Computed values

Crystal, Case, Method, Remark, Result
non-crystalline Si3N4 with 4.3 surface NH2 and 4.3 surface NH per square nanometer, "reaction N-H* + MoO2Br2 → N-MoO2Br* + HBr, 1.16 nm² periodic slab model", HSE06-D3(BJ)//r2SCAN+rVV10, not checked against measurements; its edge-sharing tetrahedra may be unusually reactive; one patch of a glass that a learned potential made; the slab has a lower form, "ΔE, separated reactants → separated products -0.35 eV; ΔE_rxn (separated reactants → separated products, surface annealed) -0.42 eV"
reaction CCHCH2CHCCHCH2CO* + O* → CCHCH2CHCCCH2CO* + OH* on the Ir(111) surface, -, RPBE//rev-vdW-DF2, not checked against measurements, ΔE_rxn (species adsorbed separately) 0.01 eV
a-SiO2 (4.1 OH/nm²), "reaction [C2H3O2]* + HfCp2Cl2 → Cl* + [C2H3O2]Hf(C5H5)2Cl (HfCp2Cl2 = dichlorobis(cyclopentadienyl)hafnium) at a full inhibitor layer of acetic acid (bound by AcOH + OH* → C2H3O2* + H2O; 3.4 per nm²), 1.45 nm² periodic slab model", rev-vdW-DF2//r2SCAN+rVV10, not checked against measurements; one patch of a glass that a learned potential made; the slab has a lower form, "ΔE, separated reactants → separated products 0.35 eV"
"native oxide of tungsten, modeled as amorphous WO3 with 4.1 OH per nm²", "reaction Ru(dmbd)(CO)3 → C9H9O3Ru* + H* (by C-H scission; Ru(dmbd)(CO)3 = tricarbonyl(2,3-dimethylbutadiene)ruthenium), 1.46 nm² periodic slab model", rev-vdW-DF2//r2SCAN+rVV10, not checked against measurements; one patch of a glass that a learned potential made, "reaction energy with the products still adsorbed, referenced to the separated reactants 0.82 eV"
the reaction Al(CH3)F* → AlF* + CH3* on Al/Rh-terminated RhAl(110), -, optB88-vdW//rev-vdW-DF2, this method puts whole depositions too far uphill, ΔE_rxn (species adsorbed separately) 0.30 eV
clean Ru(0001) surface, "reaction Hf(NMe2)4 → C8H23HfN4* + H* (by C-H scission; Hf(NMe2)4 = tetrakis(dimethylamido)hafnium) at a full inhibitor layer of hexafluoroacetylacetone (enol) (bound by Hhfac → C5HO2F6* + ½ H2; 2.5 per nm²), 1.57 nm² periodic slab model", rev-vdW-DF2//r2SCAN+rVV10, "not checked against measurements; a product has no bond to the surface, and might desorb; the inhibitors move aside, over an unknown barrier", "reaction energy with the products still adsorbed, referenced to the separated reactants -1.04 eV"
bare Pt(111), "reaction Hf(OtBu)4 → C16H35HfO4* + H* (by C-H scission; Hf(OtBu)4 = tetrakis(tert-butoxo)hafnium), 1.67 nm² cell", RPBE//r2SCAN+rVV10, not checked against measurements; its electronic state is in doubt, "reaction energy with the products still adsorbed, referenced to the separated reactants 2.37 eV"
clean Co(0001) surface, "reaction C4H9S* + H2O → BuSH + OH* at a full inhibitor layer of butanethiol (bound by BuSH → C4H9S* + ½ H2; 6.1 per nm²), 1.47 nm² periodic slab model", RPBE//r2SCAN+rVV10, r2SCAN+rVV10 missed its lab check on layers' densities and losses, "reaction energy with the products still adsorbed, referenced to the separated reactants 2.16 eV; ΔE, separated reactants → separated products 0.76 eV; reaction energy for desorption of the gaseous product -1.40 eV"